DFT results

Task: estimate the r2SCAN result for orthorhombic Ca2PdSn [Amm2].
Answer: L* 77, CIE a* 5, color parameter b* -2 and CIELAB chroma C* 5